First-principles data

r2SCAN meta-GGA run on LaRhSi₂(001) surface (Cmcm, #63), 6.3 Å film finished: density of states N(E) averaged over approximately EF ± 0.2 eV = 0.463 states/eV per atom